Calculated properties

We ran rVV10 on C<sub>2</sub>P<sub>2</sub>O<sub>6</sub>Te<sub>2</sub> [C2/c] (P = 6 GPa) and found that its DOS near E<sub>F</sub> (about ±0.4 eV) is 0.168 states/eV per atom.